DFT results

Formula, System, Functional, Remark, Result
"silylated SiO2 (α-cristobalite, (101) face) with 2.4 –OSi(CH₃)₃ and 2.4 residual OH per nm²", "N atom (in N2O; bonded to N and O) of reacted N2O (turned into CH3N2O (with CH3 from the slab, on Si)), adsorption density 0.61 nm⁻²", HSE06 ΔSCF on r²SCAN+rVV10 geometries, "its lab check passed, but had no case like this; one of several forms of this termination; other products may be lower", binding energy Eb of the nitrogen 1s level with respect to the vacuum level of the surface without adsorbates (calibrated to one measured line) 407.02 eV
β-Si3N4 (0001) with surface densities of 6.0 nm⁻² for NH2 and 6.0 nm⁻² for NH, "surface N atom (bonded to 2 H and Si, and to Hf of the adsorbate; donating an H bond to N; level with the adsorbate-free surface's top heavy atom) beside the adsorbed product of the step Hf-N-H* + SiH2I2 → Hf-N-SiH2I* + HI (earlier: HfCl4 binds at N-H and loses Cl as HCl, then NH3 replaces the grafted group's Cl with NH2, releasing HCl (three times)), adsorption density 0.67 nm⁻²", PBEsol ΔSCF on r²SCAN+rVV10 geometries, "its lab check passed, but had no case like this; the product may have lower forms", binding energy Eb of the nitrogen 1s level with respect to the vacuum level of the surface without adsorbates (calibrated to one measured line) 401.76 eV; nitrogen 1s core-electron binding energy shift (ΔCEBE) from the same level in the substrate 1.21 eV